Simulation summary

AlH2–acac bond cleavage in AlH2(acac)*, leaving AlH2* and acac*, on Ir(111), acac: acetylacetonate / rev-vdW-DF2 (remark: the barrier may be far too high, as the path may not begin at the reactant's lowest pose) / Al–O distance in the transition state, breaking bond: 2.28 Å / ν_imag of the transition state (magnitude, slab frozen): 147 cm^-1 / Q_ads^TS (Bader, net): 0.49 e / ZPE difference between transition state and initial state: -0.09 eV